Simulation summary

Task: estimate the DFT-PBEsol result for the neutral V_Hf defect in zircon-type HfSiO4 (36-atom cell).
Answer: net spin moment of the cell 1.975 μB and largest spin moment on one atom 0.243 μB

Task: estimate the DFT (r2SCAN) result for the As_Se defect (site 1 of 2) in Mo2VSe2Te4 (P3m1) (1 in 8).
Answer: net spin moment of the cell 5.003 μB and largest spin moment on one atom 1.435 μB

Task: estimate the DFT-PBEsol result for the neutral V_Rh defect in KSrRhH6 (F-43m) (36-atom cell) (remark: doubtful).
Answer: net spin moment of the cell 0.403 μB and largest spin moment on one atom 0.036 μB

Task: estimate the DFT (r2SCAN) result for the Ni_Cu defect in stannite Cu2HgSnS4 (1 in 8).
Answer: net spin moment of the cell 1.075 μB and largest spin moment on one atom 0.808 μB

Q: What does r²SCAN+D3(BJ)-ATM give for the Ga_Hg defect in CsRbCdHgSb2 (P3m1) (1 in 4) (remark: doubtful: the moment doesn't fit the electron count, so bands are partly filled on this k-mesh)?
A: The net spin moment of the cell is 0.778 μB and the largest spin moment on one atom is 0.144 μB.

Q: What does DFT (r2SCAN) give for Ru substituting for Ge in rutile GeO2 (P42/mnm) (1 in 16)?
A: The net spin moment of the cell is 2 μB.

Task: estimate the TASK result for Cr substituting for Mg in MgMoN2 (P63/mmc) (1 in 8).
Answer: net spin moment of the cell 3.999 μB and largest spin moment on one atom 3.508 μB

Task: estimate the BLYP result for the As_O defect in rock-salt BaO (1 in 16).
Answer: net spin moment of the cell 1 μB and largest spin moment on one atom 0.628 μB

Q: What does BLYP give for Pt substituting for Ni in Ni2SiO4 (Fd-3m) (1 in 8)?
A: The net spin moment of the cell is 13.99 μB and the largest spin moment on one atom is 1.570 μB.

Q: What does BEEF-vdW give for the neutral Br_i defect in Cs2NaAsBr6 (Fm-3m) (30-atom cell)?
A: The net spin moment of the cell is 1 μB and the largest spin moment on one atom is 0.409 μB.

Q: What does WC give for the Sb_Si defect (6-fold site) in Fe3Al2Si3 (P-1) (1 in 12)?
A: The net spin moment of the cell is 0.991 μB and the largest spin moment on one atom is 0.379 μB.

Task: estimate the DFT-PBEsol result for H substituting for O (next to 4 La) in La2Zr2O7 (Fd-3m) (1 in 28).
Answer: net spin moment of the cell 1 μB and largest spin moment on one atom 0.065 μB

Task: estimate the DFT-PBEsol result for Rh substituting for Ge in LiNbO3-type ZnGeO3 (R3c) (12.5% Rh).
Answer: net spin moment of the cell 1 μB and largest spin moment on one atom 0.484 μB

Q: What does BEEF-vdW give for the N_O defect (next to 2 Ge and 1 Hf) in HfSnGe2O8 (Cmmm) (1 in 32)?
A: The net spin moment of the cell is 0.999 μB and the largest spin moment on one atom is 0.596 μB.

Q: What does mTASK give for the neutral Al_i defect in In2Ga3Al2Sb7 (Imm2) (28-atom cell) (remark: doubtful)?
A: The net spin moment of the cell is 0.096 μB and the largest spin moment on one atom is 0.015 μB.

Task: estimate the r²SCAN+rVV10 result for the Br_Se defect in a sheet of SnZnSSe (11.1% Br) (remark: doubtful).
Answer: net spin moment of the cell 0.500 μB and largest spin moment on one atom 0.033 μB

Q: What does r²SCAN+rVV10 give for the neutral V_Fe defect in Ba2FeTaO6 (Fm-3m) (40-atom cell) (remark: not the ground state)?
A: The net spin moment of the cell is 14.07 μB and the largest spin moment on one atom is 3.739 μB.

Task: estimate the DFT (r2SCAN) result for the Nb_Zn defect in zinc-blende ZnSe (F-43m) (1 in 16).
Answer: net spin moment of the cell 2.926 μB and largest spin moment on one atom 1.807 μB

Q: What does DFT-PBEsol give for the Cu_Ca defect in Li2CaMgCl6 (R3) (1 in 4)?
A: The net spin moment of the cell is 1 μB and the largest spin moment on one atom is 0.536 μB.

Q: What does DFT (r2SCAN) give for the Li_Si defect in SiO2 (I-42d) (25% Li)?
A: The net spin moment of the cell is 3 μB and the largest spin moment on one atom is 0.617 μB.

Task: estimate the DFT-PBEsol result for the Bi_Si defect in Mg2SiTe4 (I-42m) (1 in 8).
Answer: net spin moment of the cell 0.997 μB and largest spin moment on one atom 0.116 μB

Task: estimate the TASK result for the Al_Ge defect in GeSi6 (R-3m) (1 in 8) (remark: doubtful: the moment doesn't fit the electron count, so bands are partly filled on this k-mesh).
Answer: net spin moment of the cell 0.555 μB and largest spin moment on one atom 0.037 μB

Task: estimate the DFT-PBEsol result for the neutral Te_Cd defect (next to 4 S) in Cd3ZnS2Te2 (Pmm2) (32-atom cell).
Answer: net spin moment of the cell 2 μB and largest spin moment on one atom 0.626 μB

Task: estimate the optPBE-vdW result for V substituting for S in GaS (R-3m) (12.5% V).
Answer: net spin moment of the cell 1 μB and largest spin moment on one atom 1.153 μB